At the rev-vdW-DF2 level, a single antimony solute atom on a substitutional site 5.4 Å below the (100) surface of copper shows a vertical position of Sb above the clean surface's outermost atoms of -5.28 Å, an off-centre displacement of the antimony atom of 0.08 Å, a r(Sb–nearest Cu) of 2.62 Å, a Bader effective charge of Sb of 0.16 e and a maximum atomic displacement d_max in the host of 0.19 Å.
At the r2SCAN+rVV10 level, a full inhibitor layer of benzoic acid (bound by PhCOOH + OH* → C7H5O2* + H2O) on non-crystalline Al₂O₃ with 7.2 surface OH groups per square nanometer (4.5 molecules per nm² in a 1.11 nm² surface cell) (remark: one patch of a glass that a learned potential made; the slab has a lower form) shows a maximum pinhole diameter after loss of the most weakly bound molecule of 3.2 Å, a fraction of surface area covered by the molecules' vdW spheres of 0.95, a widest opening diameter of 1.2 Å and an average adsorbate height above the surface (to the top atom of each molecule) of 5.5 Å.
At the DFT-LDA level, h-BN-like Al₀.₆₇Sc₀.₃₃N with 2.08% Gd substitution on the cation sublattice, layers constrained to be planar (zero external stress, random alloy modelled by one Al₃₁Sc₁₆GdN₄₈ SQS) (remark: not checked against measurements) shows a unit-cell edge length a of 3.425 Å and a c lattice parameter of 4.246 Å.
At the r2SCAN meta-GGA level, an O atom (bonded to 3 Ga; 3.58 Å from the defect) at interstitial H (charge -1; as H on metal; nearest metals Zn at 1.6 Å, Zn at 1.7 Å, In at 3.2 Å, In at 3.4 Å and Zn at 3.4 Å) in amorphous InGaZnO₄ with a low mass density of 5.53 g cm⁻³ (remark: not checked against measurements; a learned potential made the glass; usually not the lowest form at this charge; without the cell's charged background, about 0.2 eV higher per unit of positive charge; with the core hole its sign may differ) shows an initial-state contribution to the O 1s binding energy shift from the average over O atoms in the defect-free film of 0.26 eV and an initial-state oxygen 1s core-electron binding energy minus that of the same atom without the defect of 0.06 eV.
At the DD-PBE0 on HSE06 geometries level, a Zn atom occupying an In lattice site complexed with H in an interstitial position in cubic indium oxide (charge +1, spin 1/2, on the In site with 6 O at a mean 2.19 Å, about C1 symmetry, nucleus: In with 6 O at 2.13 to 2.29 Å, 4.79 Å from the atom with the most spin) (remark: the isotropic part lacks core polarization) shows a ¹¹⁵In isotropic hyperfine constant of -45.9 MHz and an anisotropic ¹¹⁵In hyperfine interaction constant b (A∥ = a + 2b) of 1.56 MHz.
According to r2SCAN + Landauer transport, the Ti-terminated C49 TiSi2(010) / 8 O atoms per nm² / Si2-terminated C49 TiSi2(010) junction (listed from the bottom up, close-packed rows parallel) (remark: this method missed its lab check on sharp joins of pure metals; an idealized interface; may not be converged; a lower structure may exist) has a specific resistance of 12.3 fΩ m², a mean electron reflection probability of 72.5 % and a G/A (Landauer) of 0.05902 ×10¹⁵ S/m².
According to r2SCAN-D4/SMD//B3LYP-D4 with no outer waters, the aqueous conversion of [Cu(C3H3NS)(H2O)5]²⁺ (octahedral, doublet, ligand bound by 1 ring N) to [Cu(C3H3NS)(H2O)4]²⁺ (square pyramidal, doublet, ligand bound by 1 ring N) (balanced by liquid water; ligand, in any protonation state: thiazole) (remark: not checked against measurements) has a standard Gibbs energy change at 25 °C of 1.6 kJ mol⁻¹.
According to r2SCAN meta-GGA, amorphous InGaSnO with metal composition In:Ga:Sn = 4:1:1 in atomic ratio (remark: a learned potential made the glass; not checked against measurements) has a proportion of O atoms with CN = 2 of 1 %, a proportion of O atoms with CN = 3 of 52 %, a proportion of O atoms with CN = 4 of 46 % and a proportion of O atoms with CN = 5 of 1 %.
At the B3LYP-D4/C-PCM level, Si-C cleavage by OH⁻(aq) in Si(OH)₃-CH₂SiH₃ (cluster model for SiC or SiCO) (microsolvated by 6 extra waters, 1 mol/L etchant, associative route) (remark: this method missed its lab check; B3LYP-D4 and ωB97M-V disagree, so the saddle may be misplaced) shows a free energy rise between the two structures that determine the ωB97M-V barrier (25 °C) of 142.5 kJ mol⁻¹.
At the PBE0-D3(BJ)//ωB97X-D3(BJ) level, gaseous BMe2(NH2) (name: aminodimethylborane) (remark: not checked against measurements) shows an adiabatic IP of 9.46 eV.
At the PBEsol ΔSCF on r2SCAN+rVV10 geometries level, a surface Hf atom (bonded to 6 O, and to Cl of the adsorbate; 1.8 Å below the adsorbate-free surface's top heavy atom; one of 2 alike) beside the adsorbed product of the step O-H* + ZrCl4 → O-ZrCl3* + HCl on hydroxylated monoclinic HfO₂(-111) surface (2.3 terminal OH/nm², 2.3 bridging OH/nm²) (at a coverage of 0.76/nm²) (remark: its lab check passed, but had no case like this; its calibration, in a metal, may not carry over; the product may have lower forms; less sure for a transition metal in a compound) shows a Hf 4f7/2 BE (vs. E_vac of the adsorbate-free surface, one-point calibration to experiment) of 21.09 eV.
According to r2SCAN+rVV10, the reaction HfCp(NMe2)3 → C11H22HfN3* + H* (by C-H scission; HfCp(NMe2)3 = (cyclopentadienyl)tris(dimethylamido)hafnium) at a full inhibitor layer of aniline (bound by aniline → C6H6N* + ½ H2; 2.0 per nm²) on W(110) (clean surface) (1.48 nm² supercell) has a r‡(C–H) for the reacting atoms of 1.43 Å, a r‡(H–W) for the reacting atoms of 1.85 Å and a r‡(C–W) for the reacting atoms of 2.33 Å.
At the ωB97M-V/SMD//B3LYP-D4 level, the aqueous cleavage of the Si-O bond of Si(OH)3-OAl(OH)3⁻ (a cluster model of a silicate of Al) by acid hydrolysis with H3O⁺ (microsolvated by 3 extra waters, 1 mol/L etchant, associative route) (remark: this method missed its lab check; includes the metal's uptake of water; the metal may hold too few waters; forms with a further bridge, which can be much lower, were left out) shows an electronic energy of the pre-reaction complex with respect to the separated reactants of -103.1 kJ mol⁻¹, an E_elec rel. to isolated reactants (TS1, Si-O formation/H transfer) of -31.5 kJ mol⁻¹, an electronic energy of INT1 (adduct) relative to the isolated reactants of -39.2 kJ mol⁻¹, an electronic energy of the second saddle point (2 H transferred) relative to the separated-reactant asymptote of -15.6 kJ mol⁻¹, a ΔE_elec of INT2 (adduct) vs. separated reactants of -34.5 kJ mol⁻¹ and an E_el(TS3, Si–O breaking and H transfer) − E_el(separated reactants) of -32.2 kJ mol⁻¹.
At the optB88-vdW//rev-vdW-DF2 level, layer of B adatoms on the (0001) surface of Co (surface cell area 0.85 nm²) (remark: not checked against measurements; may be far too high, as forms that rebuild the surface were set aside) shows an average formation energy per adsorbate at a coverage of 9.4 nm⁻², relative to gas-phase BH₃ and H₂ of -0.96 eV.
At the RPBE on rescaled r2SCAN geometries level, iridium monosilicide (space group Pnma) (remark: not checked against measurements) shows an area-normalised bulk conductance in the ballistic limit ([001] direction, 300 K) of 0.325 ×10¹⁵ S/m².
At the detailed balance with unit sticking on rev-vdW-DF2 level, RhCp(CO)2 adsorbed on Rh(211) (remark: this method missed its lab check on binding energies; a bond is so stretched that an adsorbate may be little more than its pieces) shows a log10 of the desorption rate constant in s⁻¹ at 200 °C of -32.6, a log10 of the desorption rate constant in s⁻¹ at 300 °C of -23.7 and a log10 of the desorption rate constant in s⁻¹ at 400 °C of -17.5.
At the GGA-PBEsol level, polar orthorhombic (Pca21) HfO2 with Sr on 6.25% of the cation sites and compensating vacancies on 3.12% of the O sites (stress-free, one quasi-random Hf30Sr2O62 cell, uniform polarization reversal with the polar and spacer layers swapping roles) (remark: the same calculation in r2SCAN+rVV10 missed its lab check; real films switch at far lower fields) shows an intrinsic coercive field from the maximum slope of the switching path, forward of 7.3 MV/cm and an E_c (intrinsic, max. path slope, backward) of 4.6 MV/cm.
According to ωB97M-V//ωB97X-D3(BJ), the fragmentation pathway [MoHF]⁺ → MoF + [H]⁺ (gas phase) (remark: not checked against measurements) has an E_diss at 0 K of 7.60 eV.
At the r2SCAN + Landauer transport level, N at the Σ3(110) twist GB in bcc Mo (solute in interstitial positions, 4.75 per nm² of boundary area) (remark: this method missed its lab check on pure metals' clean boundaries; may not be converged) shows an additional specific resistance due to the solute of 0.18 fΩ m², a specific resistance of 0.940 fΩ m², a mean electron reflection probability of 52.1 % and a G/A (Landauer) of 0.5544 ×10¹⁵ S/m².
According to r2SCAN meta-GGA, a Ga atom (bonded to 4 O; 2.37 Å from the defect) at an O vacancy holding two H (charge +2; as one H on metal and a hydroxyl; the missing O was bonded to 2 In and 1 Ga; nearest metals Ga at 1.9 Å, In at 2.1 Å, In at 2.2 Å, Ga at 3.2 Å and Ga at 3.2 Å) in amorphous In-Ga-Zn oxide (In:Ga:Zn = 1:3:2) (remark: not checked against measurements; a learned potential made the glass; without the cell's charged background, about 0.2 eV higher per unit of positive charge; with the core hole its sign may differ) has an initial-state contribution to the Ga 1s binding energy shift from the average over Ga atoms in the defect-free film of 0.01 eV and an initial-state gallium 1s core-electron binding energy minus that of the same atom without the defect of 0.53 eV.
According to PBEsol on HSE06 geometries, a F atom occupying an O lattice site complexed with a vacancy on the Si sublattice in sinoite (disilicon dinitride oxide) (charge -2, spin 1/2, about C1 symmetry, nucleus: Si with 3 N at 1.63 to 1.79 Å and 1 O at 1.66 Å, 4.46 Å from the atom with the most spin) (remark: the isotropic part lacks core polarization) has a ²⁹Si isotropic hyperfine coupling constant of -13.3 MHz and an A_dip(²⁹Si) (A∥ = A_iso + 2A_dip) of -1.83 MHz.
According to CCSD(T)//ωB97X-D3(BJ), the gas-phase ion-pair formation e⁻ + CoMe(CO)2 → Co(CO)2⁺ + CH3⁻ + e⁻ (remark: not checked against measurements) has a 0 K thermochemical limit for the reaction of 8.84 eV.
According to r2SCAN meta-GGA, a Ge atom occupying a Si lattice site in CaF2-type cobalt disilicide (remark: not checked against measurements) has a triply degenerate eigenvalue of the elastic dipole tensor (> 0 for dilatation of the crystal) of 3.4 eV.
At the PBE0-D3(BJ)//ωB97X-D3(BJ) level, the gas-phase dissociation SiPhF3 → SiF3 + Ph (remark: not checked against measurements) shows a dissociation energy at 0 K of 4.53 eV.